Computed values

MgCd₆Te₇ (R3m) | vdW-DF2 (remark: doubtful: it includes the strain energy of another functional's geometry) | heat of formation: -0.49 eV atom⁻¹
Rh3Tl4 (R-3m) | mBEEF | heat of formation: 0.08 eV atom⁻¹
Co2FeNi6 (C2/m) | HSE06 | heat of formation: -0.16 eV atom⁻¹
Zr7Te (Fm-3m) | BEEF-vdW | heat of formation: -0.16 eV atom⁻¹